Formula & Space group & Functional & Result \\
\hline
BaMnPF & P4/nmm & DFT (r2SCAN) & Ba-projected mean phonon frequency 101 1/cm; Mn-projected mean phonon frequency 174 1/cm; P-projected mean phonon frequency 240 1/cm; F-projected mean phonon frequency 236 1/cm \\
BaCuAs & P63/mmc & r2SCAN+rVV10 & Ba-projected mean phonon frequency 89 1/cm; Cu-projected mean phonon frequency 126 1/cm; As-projected mean phonon frequency 144 1/cm \\
Co3MnO8 & P63mc & r2SCAN+U & Co-projected mean phonon frequency 353 1/cm; Mn-projected mean phonon frequency 318 1/cm; O-projected mean phonon frequency 508 1/cm \\
manganese fluoride (Mn7F16) & #148 & r2SCAN+U & Mn-projected mean phonon frequency 222 1/cm; F-projected mean phonon frequency 269 1/cm \\
mercury tin selenide (HgSnSe) & #156 & r2SCAN+rVV10 & Hg-projected mean phonon frequency 49 1/cm; Sn-projected mean phonon frequency 85 1/cm; Se-projected mean phonon frequency 97 1/cm \\
In2SbAs & I-42d & r2SCAN+rVV10 & In-projected mean phonon frequency 117 1/cm; Sb-projected mean phonon frequency 125 1/cm; As-projected mean phonon frequency 169 1/cm \\
MgTa2O6 & P321 & DFT (r2SCAN) & Mg-projected mean phonon frequency 346 1/cm; Ta-projected mean phonon frequency 178 1/cm; O-projected mean phonon frequency 471 1/cm \\
Na2S4O6·2H2O & #5 & DFT (r2SCAN) & Na-projected mean phonon frequency 184 1/cm; H-projected mean phonon frequency 1675 1/cm; S-projected mean phonon frequency 444 1/cm; O-projected mean phonon frequency 448 1/cm \\
potassium trivanadate & #11 & DFT (r2SCAN) & K-projected mean phonon frequency 94 1/cm; V-projected mean phonon frequency 365 1/cm; O-projected mean phonon frequency 449 1/cm \\
pyrochlore gadolinium iridate & - & DFT (r2SCAN) & average phonon frequency 345 1/cm; Debye temperature θD from the average phonon frequency 661 K; widest phononic band gap 26 1/cm; ZPVE 64.1 meV/atom; specific heat at constant volume at 298 K 0.262 J/(g K) \\
Cu2CdGeTeSe3 & #8 & r2SCAN+rVV10 & average phonon frequency 139 1/cm; Debye temperature θD from the average phonon frequency 266 K; widest phononic band gap 36 1/cm; ZPVE 25.8 meV/atom; specific heat at constant volume at 298 K 0.282 J/(g K) \\
LaCrO4 & P21/c & r2SCAN+U & La-projected mean phonon frequency 121 1/cm; Cr-projected mean phonon frequency 389 1/cm; O-projected mean phonon frequency 411 1/cm \\
CaRuO3 & Cmcm & DFT (r2SCAN) & Ca-projected mean phonon frequency 224 1/cm; Ru-projected mean phonon frequency 248 1/cm; O-projected mean phonon frequency 436 1/cm \\
platinum silver silicide (Pt5AgSi) & #123 & DFT (r2SCAN) & Pt-projected mean phonon frequency 105 1/cm; Ag-projected mean phonon frequency 145 1/cm; Si-projected mean phonon frequency 324 1/cm \\
strontium iron oxide (Sr2FeO3) & #71 & r2SCAN+U & Sr-projected mean phonon frequency 146 1/cm; Fe-projected mean phonon frequency 224 1/cm; O-projected mean phonon frequency 340 1/cm \\
CaPO3 & #14 & DFT (r2SCAN) & Ca-projected mean phonon frequency 215 1/cm; P-projected mean phonon frequency 601 1/cm; O-projected mean phonon frequency 473 1/cm \\